First-principles data

When AlH3(N(CH3)3) adsorption on Al/Ir-terminated IrAl(110) is calculated with rev-vdW-DF2 (remark: this method missed its lab check), the adsorption energy (negative if bound) is -3.66 eV and the formation energy (against Al(s), CH4(g), NH3(g) and H2(g)) is -1.06 eV.
When the band of the antisymmetric N-H stretch of weakly hydrogen-bonded NH2 bonded to Al and Hf (one mode per cell) at the reacting site after the step N-H* + Hf(NMe2)4 → N-Hf(NMe2)3* + HNMe2 on AlN(10-10) passivated with one NH2 group on every outermost Al and one H atom on every outermost N (cell area 0.9 nm²) is calculated with rev-vdW-DF2 (remark: the product may have lower forms), the mean length of the stretching bonds is 1.033 Å.
When the reaction Si-H + H2O → Si-OH + H2 of one molecule with one Si-H bond in hydrogenated amorphous silicon carbonitride (SiCN:H) with 39% H (modelled as Si36N22C28H54) (at one 1.5 Å bond picked as typical, with the attacked Si bonded to 1 H, 1 N and 2 C, and the leaving H to 1 Si) is calculated with r²SCAN on r²SCAN+rVV10 geometries (remark: the same calculation in r2SCAN+rVV10 missed its lab check on reaction energies; the glass is a bond-switching model), the reaction energy (from the free gas and the empty glass, with the by-product removed to the gas, negative if favourable) is -1.02 eV.
When one molybdenum atom on an unsupported, defect-free hexagonal bilayer of SiO2 is calculated with rev-vdW-DF2 on r²SCAN+rVV10 geometries (remark: the same calculation in r2SCAN+rVV10 missed its lab check), the binding energy (at its deepest site, against the free atom, positive if bound) is 0.18 eV and the energy relative to the free atom (at the transition state for passing through) is 0.97 eV.
We ran r²SCAN-D4//ωB97X-D3(BJ) on the gas-phase dissociative electron attachment e⁻ + SeMe(vinyl) → Se(vinyl)⁻ + CH3 (remark: not checked against measurements) and found that its thermochemical threshold energy at 0 K is 0.37 eV.
When an In atom (bonded to 6 O at 2.11 to 2.34 Å) in non-crystalline In–Ga–Zn oxide with [In]:[Ga]:[Zn] = 3:1:1 (quenched, defect-free, sample ID 4) is calculated with r²SCAN with semicore states (remark: such values missed their lab check, which had only other elements; a learned potential made the glass; the sign means little, as η is near 1), the quadrupole coupling C_Q of ¹¹⁵In is -191 MHz.
We ran r2SCAN meta-GGA on aluminum on the hafnium site in ordered Hf0.5Zr0.5O2 (Pc, #7) (polar orthorhombic phase, alternating Hf/Zr (001) layers, charge state -1) and found that its Bader charge of Zr (mean over 2 atoms 3.4 Å from the defect's centre) is 2.67 e, its Bader charge of Hf (one atom 3.5 Å from the defect's centre) is 2.65 e, its Bader charge of Zr (one atom 3.5 Å from the defect's centre) is 2.66 e, its Bader charge of Hf (one atom 3.6 Å from the defect's centre) is 2.65 e, its Bader charge of O (one atom 3.6 Å from the defect's centre) is -1.32 e and its Bader charge of Hf (one atom 3.7 Å from the defect's centre) is 2.65 e.
When the reaction AlH3Cl* + WO2Cl* → WHO2Cl* + AlH2Cl* on W(110) is calculated with RPBE//rev-vdW-DF2, the activation barrier from the separately adsorbed reactants is 0.45 eV.
We ran DFT (PBEsol) on the Σ77 (645)[11-2] symmetric tilt grain boundary in CsCl-type NiAl (remark: not checked against measurements; a lower structure may exist; the cut leaves faces that lie above the crystal's plain ones; may depend on the cell's size) and found that its work of separation is 3.72 J/m².
We ran ωB97M-V/SMD//B3LYP-D4 on the H3O⁺-assisted cleavage of the Si–N bond of SiF3-N(SiH3)2 (a Si3N4 model cluster) by H3PO4 in water (reactants plus 3 explicit H2O, preformed etchant complex conc. 1 M, associative mechanism) (remark: this method missed its lab check) and found that its electronic energy of the reactant complex relative to the separated reactants is -33.5 kJ/mol, its electronic energy of the first transition state relative to the separated reactants (Si-O forms) is -33.6 kJ/mol, its electronic energy of the first intermediate relative to the separated reactants (adduct) is -49.5 kJ/mol, its electronic energy of the second transition state relative to the separated reactants (H transfer) is -20.9 kJ/mol, its electronic energy of the second intermediate relative to the separated reactants (adduct) is -52.0 kJ/mol and its electronic energy of the third transition state relative to the separated reactants (Si-N breaks) is -28.7 kJ/mol.
When the reaction Al(Me-amd)Cl2* → Al(Me-amd)Cl* + Cl* on Al-terminated θ-CuAl2(001) (Me-amd: N,N'-dimethylacetamidinate) is calculated with rev-vdW-DF2 (remark: this method puts whole depositions too far uphill), the reaction energy (each species adsorbed separately) is 0.00 eV.
When a surface Ru atom (bonded to H, 6 Al and 4 Ru, and to Si of the adsorbate; 0.1 Å above the adsorbate-free surface's top heavy atom) beside reacted SiHMe3 (split into C2H6Si (on Ru), H (on Ru) and CH3 (on Ru)) on clean (110) surface of RuAl (adsorbed at a surface density of 1.00 × 10¹⁴ per cm²) is calculated with r²SCAN ΔSCF on r²SCAN+rVV10 geometries (remark: its lab check passed, but had no case like this; its calibration, in a metal, may not carry over; other products may be lower), the core-level Ru 3d5/2 binding energy (from the Fermi level, calibrated to one measured line) is 279.07 eV.
When a Zn atom (bonded to 5 O; to 4 O without the defect; 3.97 Å from the defect) at an O vacancy holding one H (charge +1; as H on metal; the missing O was bonded to 1 In, 1 Ga and 2 Zn; nearest metals Zn at 1.7 Å, Zn at 1.8 Å, Ga at 2.1 Å, In at 3.0 Å and Zn at 3.2 Å) in a-InGaZnO4 (cooling rate 3 K/ps) is calculated with r2SCAN meta-GGA (remark: not checked against measurements; a learned potential made the glass; includes a lasting rearrangement of the glass; without the cell's charged background, about 0.2 eV higher per unit of positive charge; with the core hole its sign may differ), the initial-state Zn 1s binding-energy shift (relative to its element's mean in the defect-free film) is -0.15 eV and the initial-state Zn 1s binding-energy shift (relative to the same atom without the defect) is -0.21 eV.
When polar orthorhombic (Pca21) ZrO2 with Y on 6.25% of the cation sites and compensating vacancies on 1.56% of the O sites ((111) film at 0% biaxial strain, one quasi-random Zr30Y2O63 cell, uniform polarization reversal through the tetragonal structure) is calculated with r²SCAN+rVV10 (remark: this method missed its lab check; real films switch at far lower fields), the intrinsic coercive field from the path's steepest slope (forward) is 7.5 MV/cm and the intrinsic coercive field from the path's steepest slope (backward) is 5.9 MV/cm.
When AlMe3 adsorbed on α-cristobalite SiO2(101) with 2.4 OSiMe3 and 2.4 OH per nm² (adsorbed without dissociation, 0.61/nm²) is calculated with RPBE-D3//r²SCAN+rVV10 (remark: not checked against measurements; distant slab atoms move, so it may depend on the cell's size; one of several forms of this termination), the adsorption energy (against half a free Al2Me6 molecule) is -0.25 eV.
We ran r²SCAN+rVV10 on a C atom (bonded to 3 H and Sn; one of 4 alike) of gaseous tetramethyltin (SnMe4) (isolated molecular species) and found that its bond length C-H is 1.09 Å and its bond length C-Sn is 2.15 Å.
We ran RPBE + transition-state theory with r²SCAN vibrations on Pd2Si (P-62m, #189) (Pd-rich by 0.2 at.%) (remark: the same calculation in r2SCAN missed its lab check on diffusion in compounds; the vibrations may not be converged with the k-points; may not be converged with the cell's size; the crystal distorts easily, so it may depend on the cell; may be far off, as the crystal is nearly unstable; a lower path may exist) and found that its log10 of the net-transport (not tracer) diffusivity of Pd in cm²/s at 100 °C (along c) is -12.8, its log10 of the net-transport (not tracer) diffusivity of Pd in cm²/s at 300 °C (along c) is -9.9 and its log10 of the net-transport (not tracer) diffusivity of Pd in cm²/s at 400 °C (along c) is -9.2.
We ran DFT (PBEsol) on Rh adatom (single) on Rh(111), top layer Rh_3W in composition (remark: not checked against measurements; the added element's arrangement is assumed) and found that its hopping diffusion barrier in the easiest direction is 0.998 eV.
We ran r²SCAN+rVV10 on an α-In2Se3 bilayer whose upper layer (4-fold side up) shifts laterally from BaCcB to CbAaC over an AbBcA lower layer (4-fold side down) (stacking order: bottom → top, anions: uppercase) (remark: this method missed its lab check; a layer's own planes slip at some shifts, so it may keep its form only by symmetry) and found that its width of a shear domain wall (Frenkel-Kontorova model) is 3.51 nm.
We ran RPBE//rev-vdW-DF2 on CH3C(ads) on δ-Ni2Si(100), Ni termination, axes chosen so that b < a < c (surface cell area 1.05 nm²) (remark: not checked against measurements; the surface itself rearranges; lies above a mixture of thinner and denser layers in rev-vdW-DF2) and found that its mean formation energy per adsorbate (5.7 per nm², against CH4(g) and H2(g)) is 3.19 eV.
When aqueous [WO3(C2H4NO2)(OH)]²⁻ (distorted octahedral, singlet, ligand bound by 1 amine N and 1 carboxyl O; ligand, in any protonation state: glycinate) is calculated with B3LYP-D4/C-PCM with no outer waters, the O-H bond length of the most positive H is 0.967 Å, the zero-point energy is 240.7 kJ/mol and the coordination number of W is 6.
We ran ωB97M-V/C-PCM//B3LYP-D4 on HF2⁻-induced rupture of the Si–C bond of Si(OH)3-CH(SiH3)2 (a molecular model of SiC or SiCO) in aqueous media (with 3 extra explicit water molecules and 1 M etchant, via an associative route) (remark: this method missed its lab check; the change with temperature is unreliable) and found that its log10 of the Eyring rate per bond in s⁻¹ (80 °C, 1 mol/L of etchant) is -6.0.
We ran HSE06 on r²SCAN geometries on an O atom (bonded to 2 In and 2 Ga; 3.89 Å from the defect) at interstitial H (charge -1; as a hydroxyl; nearest metals In at 2.6 Å, In at 2.7 Å, Ga at 2.9 Å, Ga at 3.0 Å and Ga at 3.2 Å) in amorphous indium gallium oxide with an atomic In:Ga ratio of 1:2 (remark: such values missed their lab check; a learned potential made the glass; metals trap two of the electrons, and in HSE06 such forms are almost never as stable as charge +1; includes a lasting rearrangement of the glass) and found that its quadrupole coupling C_Q of ¹⁷O is -2.71 MHz.
When an O atom (neighbours In at 2.07 Å (which has 4 O), In at 2.11 Å (5 O), In at 2.17 Å (6 O); 2.59 Å from the defect) at an O vacancy holding one H (charge +1; as H on metal; the missing O was bonded to 3 In; nearest metals In at 1.9 Å, In at 2.3 Å, In at 2.4 Å, In at 3.4 Å and In at 4.0 Å) in a-In2O3 is calculated with r²SCAN ΔSCF (remark: not checked against measurements; a learned potential made the glass; without the cell's charged background, about 0.2 eV higher per unit of positive charge), the core-level O 1s binding-energy shift (relative to its element's mean in the defect-free film) is -0.04 eV.